According to PBEsol, Ir5Al4Ge [P4/mmm, tetragonal] (-2% uniaxial strain along [110]) has an a of 2.900 angstrom, a ρ_calc of 13.98 g/cc, a mean nearest-neighbor separation of 2.588 angstrom, a shortest bond length from Al to its first coordination sphere of 2.571 angstrom and a longest Al–X distance (X = first-shell neighbor) of 3.324 angstrom.

At the PET-OMat-S (machine-learned potential) level, Cs5K3S2Se2 [Cm] shows an average volume per atom of 44.6 Å^3/atom.

According to OFR2, Zn2SSe [P3m1, trigonal] (-0.5% biaxial strain in the (0001) plane) has an energy relative to the unstrained structure of 0.867 meV per atom and a direction-averaged in-plane stress σip (positive for tension) of -0.764 GPa.

According to r²SCAN+D3(BJ), TaS2 [R-3m, rhombohedral] (+2.25% shear strain between [11-20] and [1-100]) has a wavenumber of the lowest-lying optical phonon at the Brillouin zone centre (negative if imaginary) of 222.9 cm^-1.